Computed values

At the r2SCAN level, B5P3As2 [#5] shows a directionally averaged hole effective mass (harmonic mean) of 0.254 m0. According to r2SCAN+D3(BJ), GeHF3 [#173] (at 8 GPa) has a directionally averaged hole effective mass (harmonic mean) of 2.188 m0.